Within DFT-HSE06, monoclinic Mg6Se5S (C2/m, #12) is found to have a calculated smallest direct gap of 2.89 eV.
HgAl2Te4 (I-4) was studied in DFT-HSE06, where its calculated smallest direct gap equals 1.96 eV and its calculated band gap including spin-orbit coupling equals 1.67 eV.
Within DFT-HSE06, orthorhombic TlBF4 (Pnma, #62) is found to have a calculated smallest direct gap of 6.85 eV.
triclinic DyCuW2O8 (P-1, #2) was studied in DFT-HSE06 (remark: 4f levels left out), where its calculated smallest direct gap equals 2.54 eV and its calculated band gap including spin-orbit coupling equals 2.30 eV.